DFT results

Tl3PbMn2Cl9 (P-3m1) / r²SCAN+U+rVV10 / net magnetization 0.00 μ_B/atom
Li$_4$Ba (P6$_3$/mmc) / DFT-r2SCAN / unscreened free-carrier plasma energy ħω_p 2.65 eV / lowest bare plasma energy over all polarisations 2.40 eV / lowest plasmon energy ħω_pl 6.05 eV / negative of the ratio of the real to the imaginary part of the permittivity at 633 nm 2.5 / solar energy absorption of an opaque layer 19 % / T$_{lum}$ (film thickness 10 nm) 63 %
L10 PdZn (P4/mmm) / DFT-r2SCAN / modulus of rigidity (G) 60.7 GPa / modulus of elasticity 162 GPa / Poisson ratio 0.33 / density 10.2 g/cm3 / inverse volume compressibility 161 GPa / universal anisotropic index 1.0
CuHgCr$_4$S$_8$ (F$\bar{4}$3m) / DFT-r2SCAN / net magnetization 0.79 μ_B/atom
Ta$_5$Ru$_6$Pd (Immm) / DFT-r2SCAN / average atomic basin volume of tantalum from Bader analysis 13.0 Å3 / average atomic basin volume of ruthenium from Bader analysis 17.5 Å3 / average atomic basin volume of palladium from Bader analysis 16.3 Å3
CaY$_2$ScS$_4$ (P2/m) / DFT-r2SCAN / magnitude of the Sc quadrupole coupling constant 0.828 MHz / max. NQR freq. (Sc) 0.160 MHz
Eu$_2$OsH$_6$ (Fm$\bar{3}$m) / DFT-r2SCAN / europium electric field gradient (V$_{zz}$) 0.00 ×10²¹ V/m² / osmium electric field gradient (V$_{zz}$) 0.00 ×10²¹ V/m² / hydrogen electric field gradient (V$_{zz}$) 0.97 ×10²¹ V/m² / EFG asymmetry (H) 0.00 / magnitude of the H quadrupole coupling constant 0.067 MHz / max. NQR freq. (H) 0.050 MHz
Hf$_4$ZrRu$_5$ (P4/mmm) / DFT-r2SCAN / CIELAB lightness L* 76 / color coordinate a* 1 / b* value 4 / CIELAB chroma C* 4
InSbS (C2/m) / r²SCAN+rVV10 shifted to the HSE06 gap / calculated absorption edge offset above E$_g$ 0.53 eV / absorption threshold for vertical transitions at α = 10 μm⁻¹ 2.41 eV / coefficient of direct absorption for 589 nm light 3.0 per μm / ideal PCE at 0.5 μm absorber thickness (direct transitions only) 16.0 %
Na$_3$Ag$_3$CdCl$_8$ (R$\bar{3}$m) / DFT-r2SCAN / E$_f$ -1.37 eV per atom
Cs$_2$CuMnCl$_6$ (P4/nmm) / r²SCAN+U+rVV10 shifted to the HSE06 gap / long-wavelength index of refraction 2.13 / high-frequency dielectric constant 4.53 / index of refraction at 589 nm 2.65 / double refraction at long wavelengths 0.360 / birefringence Δn at 589 nm 0.767 / absorption threshold for vertical transitions at α = 1 μm⁻¹ 1.77 eV
Nb$_2$Ru$_4$Zn$_3$ (P$\bar{3}$m1) / DFT-r2SCAN / E$_f$ -0.28 eV per atom